crystal & space group & functional & result \\
\hline
BaIrP & #198 & r2SCAN & unscreened plasma energy of free electrons 2.38 eV; lowest plasmon 12.73 eV; sunlight absorbed by an opaque piece 55 %; daylight through a 10 nm film 27 %; mean interband ε2 from 800 to 2500 nm 18 \\
DyScSb & #129 & r2SCAN+rVV10 & unscreened plasma energy of free electrons 2.97 eV; least unscreened plasma energy over polarisations 1.69 eV; lowest plasmon 14.92 eV; sunlight absorbed by an opaque piece 56 %; daylight through a 10 nm film 39 %; width of hyperbolic range 0.00 eV \\
CePt & #63 & r2SCAN & unscreened plasma energy of free electrons 4.59 eV; least unscreened plasma energy over polarisations 4.09 eV; sunlight absorbed by an opaque piece 47 %; daylight through a 10 nm film 29 %; mean interband ε2 from 800 to 2500 nm 17 \\
AgAl & #166 & r2SCAN & unscreened plasma energy of free electrons 7.57 eV; least unscreened plasma energy over polarisations 7.29 eV; lowest plasmon 10.86 eV; plasmonic quality −ε1/ε2 at 633 nm 1.2; sunlight absorbed by an opaque piece 20 %; daylight through a 10 nm film 16 % \\
Ca2MgZnN & #123 & r2SCAN & unscreened plasma energy of free electrons 3.24 eV; lowest plasmon 9.31 eV; sunlight absorbed by an opaque piece 47 %; daylight through a 10 nm film 64 %; mean interband ε2 from 800 to 2500 nm 22 \\
Sr2IrAgC & #123 & r2SCAN & unscreened plasma energy of free electrons 4.26 eV; least unscreened plasma energy over polarisations 2.13 eV; lowest plasmon 12.74 eV; sunlight absorbed by an opaque piece 49 %; daylight through a 10 nm film 39 %; width of hyperbolic range 0.43 eV \\
Y4Rh2In5 & P2/m & r2SCAN & unscreened plasma energy of free electrons 3.87 eV; least unscreened plasma energy over polarisations 3.11 eV; lowest plasmon 12.55 eV; plasmonic quality −ε1/ε2 at 633 nm 0.55; sunlight absorbed by an opaque piece 36 %; daylight through a 10 nm film 33 % \\
LaPd2ZnAl & #119 & r2SCAN & unscreened plasma energy of free electrons 5.34 eV; least unscreened plasma energy over polarisations 3.79 eV; lowest plasmon 12.27 eV; plasmonic quality −ε1/ε2 at 633 nm 0.98; sunlight absorbed by an opaque piece 31 %; daylight through a 10 nm film 38 % \\
PtAu2Sn4 & #12 & r2SCAN & unscreened plasma energy of free electrons 6.13 eV; least unscreened plasma energy over polarisations 5.33 eV; lowest plasmon 13.04 eV; plasmonic quality −ε1/ε2 at 633 nm 0.40; sunlight absorbed by an opaque piece 30 %; daylight through a 10 nm film 17 % \\
PrNi4Cd & #216 & r2SCAN & unscreened plasma energy of free electrons 3.13 eV; lowest plasmon 11.64 eV; plasmonic quality −ε1/ε2 at 633 nm 0.44; sunlight absorbed by an opaque piece 39 %; daylight through a 10 nm film 27 %; mean interband ε2 from 800 to 2500 nm 48 \\
Rh4Zn3Ge & #123 & r2SCAN & unscreened plasma energy of free electrons 5.72 eV; lowest plasmon 19.12 eV; sunlight absorbed by an opaque piece 43 %; daylight through a 10 nm film 24 %; width of hyperbolic range 0.00 eV; mean interband ε2 from 800 to 2500 nm 16 \\
BaY4Au5 & P4/mmm & r2SCAN & unscreened plasma energy of free electrons 4.28 eV; least unscreened plasma energy over polarisations 2.45 eV; lowest plasmon 11.66 eV; plasmonic quality −ε1/ε2 at 633 nm 0.56; sunlight absorbed by an opaque piece 39 %; daylight through a 10 nm film 53 % \\
HfNiPd & Amm2 & r2SCAN & unscreened plasma energy of free electrons 3.64 eV; least unscreened plasma energy over polarisations 2.10 eV; lowest plasmon 11.84 eV; sunlight absorbed by an opaque piece 47 %; daylight through a 10 nm film 24 %; width of hyperbolic range 0.00 eV \\
PaRuZn2 & #11 & r2SCAN & unscreened plasma energy of free electrons 2.60 eV; least unscreened plasma energy over polarisations 2.13 eV; lowest plasmon 14.66 eV; sunlight absorbed by an opaque piece 45 %; daylight through a 10 nm film 19 %; width of hyperbolic range 0.00 eV \\
Pt4Sn & I4/m & r2SCAN & unscreened plasma energy of free electrons 5.09 eV; least unscreened plasma energy over polarisations 4.87 eV; lowest plasmon 22.58 eV; plasmonic quality −ε1/ε2 at 633 nm 0.31; sunlight absorbed by an opaque piece 36 %; daylight through a 10 nm film 24 % \\
Hf5Ru4Au & #123 & r2SCAN & unscreened plasma energy of free electrons 3.89 eV; least unscreened plasma energy over polarisations 2.96 eV; lowest plasmon 12.66 eV; sunlight absorbed by an opaque piece 46 %; daylight through a 10 nm film 26 %; width of hyperbolic range 0.00 eV \\